DFT results

Within r2SCAN+SOC, AgAuCuSn(100) [P2_1/m, #11] (10.2-Å-thick slab) is found to have a computed VBM–CBM gap of 0.00 eV.
Within vdW-DF, a bismuth-on-tellurium substitution in SbTeBr [C2/m, #12] (substituted fraction x = 1/12) (remark: doubtful) is found to have a net magnetic moment of the simulation cell (spin only) of 0.028 μ_B and a maximum local spin moment of 0.006 μ_B.